DFT results

According to HISS, the B-for-C substitution in the near-interface region of the SiO2/4H-SiC(11-20) stack (2.2 Å into the 4H-SiC from interface 1) (remark: one site in one model; shallow levels aren't counted; includes a wider rearrangement of the stack) has a stable charge with the Fermi level at the VBM of 4H-SiC of 3 e and a stable charge with the Fermi level at the CBM of 4H-SiC of -1 e.